gaseous Ta(vinyl)F4, name: tetrafluoro(vinyl)tantalum | ωB97M-V//ωB97X-D3(BJ) (remark: not checked against measurements) | vertical ionization potential 11.11 eV | adiabatic ionization energy 9.77 eV | vertical electron affinity (VEA) 0.62 eV | adiabatic electron affinity 1.23 eV | vertical detachment energy of the anion 1.73 eV
methylated amorphous SiO2 (a model of SiOCH), with 2.8 Si-CH3 and 1.4 OH per nm², reaction O-H* + Mo(NMe2)4 → O-Mo(NMe2)3* + HNMe2 (Mo(NMe2)4 = tetrakis(dimethylamido)molybdenum), 1.45 nm² cell | r2SCAN+rVV10 (remark: one patch of a glass that a learned potential made; the slab may have a lower form) | length of the Mo-O bond created by the reaction, measured in the product 1.94 Å
Rb2Au3Tl in Pmma, No. 51, r²SCAN geometry, a < b < c setting | PBEsol + Boltzmann transport with a constant relaxation time (remark: the same calculation in r2SCAN missed its lab check on Hall coefficients for a constant mean free path; the mean Hall coefficient's sign depends on the scattering that is assumed; so anisotropic that a polycrystal's value can lie far from the mean) | ordinary R_H at 295 K (H ∥ a, low-field limit, negative if electron-like) -101 ×10⁻¹⁰ m³/C | ordinary R_H at 295 K (H ∥ b, low-field limit, negative if electron-like) 57.7 ×10⁻¹⁰ m³/C | ordinary Hall coefficient R_0 in the low-field limit (T = 295 K, H ∥ c, negative for electrons) 34.1 ×10⁻¹⁰ m³/C | direction-averaged ordinary low-field Hall coefficient R_H at 295 K (negative for electrons) -3.23 ×10⁻¹⁰ m³/C
otherwise Cl-covered Si(001)-2×1, reaction C2H2(g) → C2H2* (addition to dangling bonds; one C atom bonds to each site) at the two atoms of one dimer (bare Ge and bare Ge), 2.36 nm² cell | r2SCAN+rVV10 (remark: not checked against measurements) | adsorption energy before reaction (negative if bound) -0.75 eV | energy of reaction, from isolated reactants to product -2.30 eV
amorphous TiO2 with 4.1 OH per nm², MoO2Cl2 adsorbed, 1.46 nm² cell, gas at 10 Pa | transition-state theory on optB88-vdW//r2SCAN+rVV10 (remark: not checked against measurements; one patch of a glass that a learned potential made) | log10 of the equilibrium fractional coverage by the intact molecule at 250 °C, ignoring reactions -3.2
gas-phase dissociative electron attachment e⁻ + SnHMe2 → SnHMe⁻ + CH3 | PBE0-D3(BJ)//ωB97X-D3(BJ) (remark: not checked against measurements) | 0 K thermochemical threshold energy 0.76 eV
gas-phase reaction SiH2Me2 + NH3 → SiH2Me(NH2) + CH4 | PBE0-D3(BJ) (remark: not checked against measurements; the barrier from the reactants' complex may be much higher) | single-step enthalpy barrier at 298 K from separated reactants 193.7 kJ mol⁻¹ | entropy of activation at 298 K and 1 bar (elementary step, from separated reactants) -134 J/(mol K)
bare Ru(0001), reaction Ru(tmm)(CO)3 → C7H5O3Ru* + H* (by C-H scission; Ru(tmm)(CO)3 = tricarbonyl(trimethylenemethane)ruthenium) at a full inhibitor layer of butanethiol (bound by BuSH → C4H9S* + ½ H2; 5.7 per nm²), 1.57 nm² cell, gas at 10 Pa | transition-state theory on rev-vdW-DF2//r2SCAN+rVV10 (remark: not checked against measurements; from a constrained structure, not a true saddle; the final products' energy is unknown; the inhibitors move aside, over an unknown barrier; with estimated vibrations) | log10 of the net rate per site in s⁻¹ at 150 °C, for this reaction in the absence of competing ones -57.0 | log10 of the net rate per site in s⁻¹ at 250 °C, for this reaction in the absence of competing ones -46.4 | log10 of the net rate per site in s⁻¹ at 350 °C, for this reaction in the absence of competing ones -39.1